First-principles data

PBE0-D3(BJ) run on the gas-phase reaction NbMe5 → NbMe4 + Me finished: Nb-C bond length to the leaving ligand in the reactant = 2.163 Å, Wiberg-Mayer bond order to the leaving group (total) = 0.90, compliance-based force constant of the bond that breaks = 179 N/m, total Bader charge of the departing ligand in the reactant complex = -0.42 e, electronic bond dissociation energy without fragment relaxation = 293 kJ/mol
PBE0-D3(BJ) run on gas-phase reaction Nb(iBu)F4 → NbF4 + iBu finished: Nb-C bond length to the leaving ligand in the reactant = 2.129 Å, Wiberg-Mayer bond order to the leaving group (total) = 0.92, compliance-based force constant of the bond that breaks = 203 N/m, total Bader charge of the departing ligand in the reactant complex = -0.26 e, electronic bond dissociation energy without fragment relaxation = 309 kJ/mol